* Al2B2N3P (Cm): DFT (PBE) E_form -0.76 eV per atom
* scandium tantalate (ScTaO4) (P-4m2): DFT (PBE) E_form -3.03 eV per atom
* PbGe3 (P-4m2): PET-OMat-S (machine-learned potential) E_form 0.18 eV per atom
* zirconium silicate (ZrSiO4) (Fmmm): SevenNet-0 (machine-learned potential) E_form -2.93 eV per atom; vs experimental value: ZrSiO4 (zircon, I41/amd): formation enthalpy = -2033.4 kJ/mol
* FeRu (Pm-3m): DFT (PBEsol) E_form 0.21 eV per atom
* As4S3Te3 (R3m): MACE-MPA-0+D3(BJ) (machine-learned potential) E_form -0.08 eV per atom
* SnSi2O6 (C222): DFT-LDA (remark: doubtful: it includes the strain energy of another functional's geometry) E_form -2.50 eV per atom
* TaMo2ReS8 (Imm2): PBE+D3(BJ) E_form -1.01 eV per atom
* magnesium zirconate (MgZrO3) (I4/mcm): DFT-LDA E_form -3.28 eV per atom
* SnSi3C2Ge2 (Cm): LAK (remark: doubtful: it includes the strain energy of another functional's geometry) E_form 0.36 eV per atom
* ErTaO4 (I-4m2): DFT (PBEsol) E_form -3.14 eV per atom
* TaNb2CN2 (P-6m2): DFT (PBEsol) E_form -1.02 eV per atom
* lead metastannate (PbSnO3) (P4mm): r2SCAN meta-GGA E_form -1.57 eV per atom
* CuVS2 (P-3m1): DFT (PBEsol) (remark: not the ground state; doubtful: it includes the strain energy of another functional's geometry) E_form -0.61 eV per atom
* RuRh (R-3m): SCAN E_form 0.06 eV per atom
* TiMoS4 (Pm): optB88-vdW E_form -1.18 eV per atom